{"compound": "TlMn2Cl6", "space_group": "P-31m, trigonal", "method": "r2SCAN+U+rVV10", "heat of formation [eV/atom]": -1.37}
{"compound": "Ti3Ni4Al2", "space_group": "I4/mmm, tetragonal", "method": "r2SCAN", "magnetic moment per atom [Bohr magnetons per atom]": 0.00}